Calculated properties

BaPdF₅ (P-1, No. 2)
functional: DFT (r2SCAN)
mean longitudinal optical phonon energy: 27 meV

ZnO (R3m, No. 160)
functional: DFT (r2SCAN)
mean longitudinal optical phonon energy: 70 meV

Ca₄BiNTe (Cmcm, No. 63)
functional: r2SCAN+rVV10 and r2SCAN
mean longitudinal optical phonon energy: 34 meV

LiCa2C3H (P4/mbm)
functional: DFT (r2SCAN)
mean longitudinal optical phonon energy: 49 meV